Formula & Symmetry & Theory & Result \\
\hline
trigonal KNaHfBr6 & P-31c, #163 & r²SCAN+rVV10 & nearest neighbours (Hf–Br) 2.61 Å; nearest neighbours (Na–Br) 2.91 Å; nearest neighbours (K–Br) 3.22 Å \\
orthorhombic MgZr2Ir2 & Immm, #71 & DFT-r2SCAN & nearest neighbours (Mg–Ir) 2.65 Å; nearest neighbours (Zr–Ir) 2.72 Å \\
monoclinic Y2MnNpO8 & C2/m, #12 & DFT-r2SCAN & nearest neighbours (Mn–O) 1.89 Å; nearest neighbours (Np–O) 1.89 Å; nearest neighbours (Y–O) 2.20 Å \\
tetragonal Mn2ZnIn & P4/mmm, #123 & DFT-r2SCAN & nearest neighbours (Mn–In) 2.83 Å; nearest neighbours (Mn–Zn) 2.83 Å \\
AgBr4Cl & P-1 & r²SCAN+rVV10 & nearest neighbours (Br–Cl) 2.32 Å; nearest neighbours (Br–Br) 2.39 Å; nearest neighbours (Ag–Br) 2.78 Å \\
monoclinic Cr2Mn4Ga3C3 & C2/c, #15 & DFT-r2SCAN & nearest neighbours (Cr–C) 1.98 Å; nearest neighbours (Mn–C) 2.01 Å; nearest neighbours (Mn–Ga) 2.66 Å \\
orthorhombic Rb3Cd2Br3Cl4 & Immm, #71 & r²SCAN+rVV10 & nearest neighbours (Cd–Cl) 2.55 Å; nearest neighbours (Cd–Br) 2.72 Å; nearest neighbours (Rb–Cl) 3.20 Å; nearest neighbours (Rb–Br) 3.49 Å \\
monoclinic KCeVS4 & P2_1/m, #11 & r²SCAN+rVV10 & nearest neighbours (V–S) 2.19 Å; nearest neighbours (Ce–S) 2.84 Å; nearest neighbours (K–S) 3.19 Å \\
orthorhombic CuP4N7 & Pmn2_1, #31 & DFT-r2SCAN & nearest neighbours (P–N) 1.56 Å; nearest neighbours (Cu–N) 1.96 Å \\
tetragonal TaV2AuN & P4/mmm, #123 & DFT-r2SCAN & nearest neighbours (V–N) 2.02 Å; nearest neighbours (Ta–N) 2.10 Å; nearest neighbours (Ta–Au) 2.85 Å \\
hexagonal Sr2Mn12As7 & P-6, #174 & DFT-r2SCAN & nearest neighbours (Mn–As) 2.48 Å; nearest neighbours (Sr–As) 3.13 Å \\
orthorhombic Ti5CrRu6 & Immm, #71 & DFT-r2SCAN & nearest neighbours (Ti–Ru) 2.60 Å; nearest neighbours (Cr–Ru) 2.65 Å \\
monoclinic K3Cu2FeCl9 & C2/m, #12 & r²SCAN+U & nearest neighbours (Cu–Cl) 2.35 Å; nearest neighbours (Fe–Cl) 2.35 Å; nearest neighbours (K–Cl) 3.17 Å \\
hexagonal LaPt2B & P6_222, #180 & DFT-r2SCAN & nearest neighbours (Pt–B) 2.13 Å; nearest neighbours (La–B) 3.08 Å \\
tetragonal CsF2 & I4/mmm, #139 & DFT-r2SCAN & nearest neighbours (F–F) 1.96 Å; nearest neighbours (Cs–F) 2.97 Å \\
FeIr4CuGa2 & P4/mmm & DFT-r2SCAN & nearest neighbours (Fe–Ir) 2.59 Å; nearest neighbours (Ir–Ga) 2.59 Å; nearest neighbours (Ir–Cu) 2.60 Å \\